Computed values

| Formula | Symmetry | System | Functional | Remark | Result |
|---|---|---|---|---|---|
| kyawthuite (bismuth antimonate) | - | V<sub>Sb</sub> center, under the most favorable growth conditions for the defect | r2SCAN with HSE06 band edges | - | formation energy with Fermi level at valence band top (charge +3) 3.16 eV; formation energy with Fermi level at valence band top (charge +2) 4.71 eV; formation energy with Fermi level at valence band top (charge 0) 8.06 eV; formation energy with Fermi level at valence band top (charge -2) 11.02 eV; formation energy with Fermi level at valence band top (charge -3) 13.11 eV; formation energy with Fermi level at valence band top (charge -5) 18.71 eV |
| barium borophosphate (BaBPO<sub>5</sub>) | #154 | K<sub>Ba</sub> center, under the most favorable growth conditions for the defect | r2SCAN with HSE06 band edges | further charges may be stable | formation energy with Fermi level at valence band top (charge 0) 1.19 eV; formation energy with Fermi level at valence band top (charge -1) 2.61 eV |
| indium arsenide (InAs) | - | Fe<sub>i</sub> center, under the most favorable growth conditions for the defect | r2SCAN+rVV10 with HSE06 band edges | further charges may be stable | formation energy with Fermi level at valence band top (charge +3) 1.44 eV; formation energy with Fermi level at valence band top (charge +2) 1.13 eV; formation energy with Fermi level at valence band top (charge +1) 1.54 eV |
| kappa-alumina | - | Cl<sub>O</sub> center, Wyckoff 4a (0.02, 0.17, 0.14), at the chemical potential limit that most favors the defect | r2SCAN with HSE06 band edges | - | formation energy with Fermi level at valence band top (charge +1) -1.85 eV |
| Ta2Pd3Se8 | Pbam | Br on Se's site, site 4h at 0.07 0.38 0.5, in the growth that favours it most | r2SCAN with HSE06 band edges | - | formation energy with Fermi level at valence band top (charge +1) -0.12 eV; formation energy with Fermi level at valence band top (charge 0) 0.72 eV; formation energy with Fermi level at valence band top (charge -1) 2.23 eV |
| Y<sub>3</sub>Cu<sub>3</sub>Sb<sub>4</sub> | #220 | Zr<sub>Y</sub> center, under the most favorable growth conditions for the defect | r2SCAN with HSE06 band edges | - | formation energy with Fermi level at valence band top (charge +1) 0.29 eV; formation energy with Fermi level at valence band top (charge 0) 0.91 eV |
| Na6CdCl8 | Fm-3m | Cd on Na's site, in the growth that favours it most | r2SCAN with HSE06 band edges | - | formation energy with Fermi level at valence band top (charge +1) -3.00 eV; formation energy with Fermi level at valence band top (charge 0) 1.43 eV; formation energy with Fermi level at valence band top (charge -1) 6.32 eV |
| olivine-type Mg<sub>2</sub>SnS<sub>4</sub> | - | V<sub>S</sub> center, Wyckoff 8d, x = 0.17, y = 0.5, z = 0.24, optimal growth conditions for forming this defect | r2SCAN with HSE06 band edges | further charges may be stable | formation energy with Fermi level at valence band top (charge +2) -0.90 eV; formation energy with Fermi level at valence band top (charge +1) 0.22 eV; formation energy with Fermi level at valence band top (charge 0) 1.24 eV |